Calculated properties

We ran MACE-MPA-0 (machine-learned potential) on monoclinic ordered Cd₀.₂Mg₀.₄Zn₀.₄S₀.₂Te₀.₈ in Cm, no. 8 and found that its formation energy is -0.70 eV/atom.